Simulation summary

With DFT-r2SCAN, we obtain for ZrIrGe (P-62m) a states at Fermi level with spin-orbit coupling of 0.54 per eV per atom.

Calculations on La8RhIr4 (R-3m) with DFT-r2SCAN yield a states at Fermi level with spin-orbit coupling of 0.73 per eV per atom and a cohesive energy with spin-orbit coupling of 5.41 eV/atom.